Calculated properties

With an optimally tuned hybrid (PBE-based), we obtain for AgGaMo₂O₈ (C2/c, #15) an optimally tuned short-range exact-exchange fraction of 36.8 % and a second central moment of the Wannier function used in the tuning procedure of 0.98 Å². With an optimally tuned hybrid (PBE-based), we obtain for Ba₄Sn₃O₁₀ (Cmce, #64) an optimally tuned short-range exact-exchange fraction of 25.6 % and a second central moment of the Wannier function used in the tuning procedure of 1.28 Å².